Computed values

crystal, symmetry, functional, result
monoclinic In₂CuSe₃I, Cm, r²SCAN+rVV10, mean Bader charge on copper atoms 0.41 e; mean Bader charge on indium atoms 1.11 e; mean Bader charge on selenium atoms -0.74 e; mean Bader charge on iodine atoms -0.39 e
hexagonal In₆Ba₅, P6̄m2, DFT (r2SCAN), DOS at the Fermi level 0.57 per eV per atom
BaMgTe2O7, Ama2, DFT (r2SCAN), EFG V_zz (Ba) -9.97 ×10²¹ V/m²; quadrupole asymmetry parameter for barium 0.80; size of the Ba NMR quadrupolar coupling C_Q 56.9 MHz; highest ν_NQR(Ba) 31.4 MHz; EFG V_zz (Mg) 1.90 ×10²¹ V/m²; quadrupole asymmetry parameter for magnesium 0.23
In3Sn2Bi, P21/m, DFT (r2SCAN), EFG V_zz (Bi) -37.0 ×10²¹ V/m²; quadrupole asymmetry parameter for bismuth 0.17; size of the Bi NMR quadrupolar coupling C_Q 378 MHz; highest ν_NQR(Bi) 62.9 MHz
Sn2Se3S, P-1, r²SCAN+rVV10, stiffness matrix element C24 -0.2 GPa; stiffness matrix element C25 8.1 GPa; stiffness matrix element C26 0.4 GPa; stiffness matrix element C34 -0.1 GPa; stiffness matrix element C35 23.3 GPa; stiffness matrix element C36 0.3 GPa
tetragonal Ni₂LaGeSb, P4/nmm, DFT (r2SCAN), stiffness matrix element C11 194 GPa; stiffness matrix element C12 63.6 GPa; stiffness matrix element C13 83.6 GPa; stiffness matrix element C33 168 GPa; stiffness matrix element C66 43.7 GPa
orthorhombic PaAuBa₂Te₅, Cmc2₁, r²SCAN+rVV10, theoretical smallest same-k valence-to-conduction gap with SOC 0.21 eV
Ge3As4, P-43m, DFT (r2SCAN), closest Ge–As contact distance 2.47 Å
hexagonal Mn₂Ba₂Sb₂O, P6₃/mmc, r²SCAN+rVV10, electron band mass 0.50 mₑ
cubic PtIrHfMg, F4̄3m, DFT (r2SCAN), 5d orbital population per Hf atom (occupied states) 3.1; occupied Hf 5d band center relative to the Fermi level -3.61 eV; 5d orbital population per Ir atom (occupied states) 8.2; occupied Ir 5d band center relative to the Fermi level -3.06 eV; 5d orbital population per Pt atom (occupied states) 9.0; occupied Pt 5d band center relative to the Fermi level -4.13 eV
tetragonal ordered FeTe₀.₅Se₀.₅, P4mm, r²SCAN+rVV10, EFG V_zz (Fe) 4.63 ×10²¹ V/m²; quadrupole asymmetry parameter for iron 0.80; EFG V_zz (Se) 4.69 ×10²¹ V/m²; quadrupole asymmetry parameter for selenium 0.61
hexagonal AlInTa₄C₂, P6̄m2, DFT (r2SCAN), ρλ along the worst axis 41.4 ×10⁻¹⁶ Ω m²